DFT results

According to r2SCAN, orthorhombic platinum silicide [Pnma] has a DOS at EF with SOC of 0.23 per eV per atom and a cohesive energy per atom with spin-orbit coupling (SOC) of 5.56 eV atom⁻¹.
At the r2SCAN level, AgCr2Se4 [Fd-3m] (remark: without LO-TO splitting) shows a highest-frequency Γ mode without LO–TO splitting of 263 1/cm.